Simulation summary

| compound | symmetry | system | theory | shortest F-Cu distance [Å] | distance of F from the nearest ideal Cu site [Å] | length of F's hop [Å] |
|---|---|---|---|---|---|---|
| Cu | Fm-3m, no. 225 | migration of the F interstitial, at the top of the highest barrier on the 3D diffusion pathway, 4 Cu neighboring F | DFT (r2SCAN) | 1.92 | 1.47 | 1.55 |